DFT results

Crystal	Symmetry	Theory	Result
orthorhombic TiBi4	Ibam, #72	r2SCAN+rVV10	Im ε_inter at ħω = 0.5 eV 86; Im ε_inter at ħω = 0.75 eV 66; Im ε_inter at ħω = 1 eV 43; Im ε_inter at ħω = 1.25 eV 36; Im ε_inter at ħω = 1.5 eV 35; Im ε_inter at ħω = 2 eV 28
monoclinic Sc5TiGa6	C2/m, #12	r2SCAN meta-GGA	number of 4p electrons per gallium atom in filled states 2.4; occupied Ga 4p band centre relative to EF -2.69 eV